DFT results

Crystal	Symmetry	Method	Remark	top zone-centre optical mode [cm-1]
tetragonal LaHgSi	I41md	HSE06	without LO-TO splitting	321